Calculations on trigonal LiAc₃Co₂O₉ (space group P3̄m1) with r²SCAN+U yield an electron density-of-states effective mass of 2.1 m_0, a conduction band effective density of states Nc at 300 K of 7.8e+19 cm⁻³, a CB1–CB2 separation within the CBM spin channel of 0.34 eV, a mh of 3.4 m_0, a valence-band density-of-states effective mass of 6.2 m_0 and a Nv at 300 K of 3.9e+20 cm⁻³.
Calculations on monoclinic Fe₇Ti₃O₁₅ (space group Cc) with r²SCAN+U yield an electron density-of-states effective mass of 10 m_0, a conduction band effective density of states Nc at 300 K of 8.1e+20 cm⁻³, a CB1–CB2 separation within the CBM spin channel of 0.01 eV, a valence-band density-of-states effective mass of 21 m_0, a Nv at 300 K of 2.3e+21 cm⁻³ and a VB1–VB2 splitting in the spin channel of the VBM of 0.09 eV.
Calculations on tetragonal NiPdTeO₆ (space group P4₂nm) with r²SCAN+U yield an electron density-of-states effective mass of 0.80 m_0, a conduction band effective density of states Nc at 300 K of 1.8e+19 cm⁻³, a CB1–CB2 separation within the CBM spin channel of 0.10 eV, a mh of 9.8 m_0, a valence-band density-of-states effective mass of 8.9 m_0 and a Nv at 300 K of 6.7e+20 cm⁻³.
With r²SCAN+rVV10, we obtain for monoclinic Ba₂GeO₂Te₂ (space group P2₁/m) an electron density-of-states effective mass of 0.46 m_0, a conduction band effective density of states Nc at 300 K of 7.8e+18 cm⁻³, an energy offset of the second conduction band from the first of 0.74 eV, a mh of 1.3 m_0, a valence-band density-of-states effective mass of 2.8 m_0 and a Nv at 300 K of 1.1e+20 cm⁻³.